DFT results

formula, symmetry, case, method, surface energy [J/m2]
CsKTiO3, C2/c, (10-1) surface, r2SCAN, 0.4
LiNaO4Zn3(001) surface, Cm, -, r2SCAN, 0.8
Cd2Cs2S3(110) surface, C2/m, -, r2SCAN+rVV10, 0.4
O6Pb2TiZr(02-21) surface, R3, -, r2SCAN, 0.9